First-principles data

Formula, Case, Method, Remark, Binding energy (positive if bound) relative to interstitial F 4.8 Å into the Al0.25Ga0.75N (Fermi level at the VBM of Al0.25Ga0.75N) [eV]
"Ga dangling bond (backed by three N) after F addition, near the interface of SiO2 on the polar faces of Al0.25Ga0.75N", "0.5 Å from interface 1 on the Al0.25Ga0.75N side, metal-face Al0.25Ga0.75N(0001) in contact with SiO2", DFT-HSE06, "one site in one model; the site was built around H, so may be tight; a lower structure may be missing; the passivant doesn't stay bonded at the defect; the defect moves or rebonds away from this site; not checked against measurements", 4.15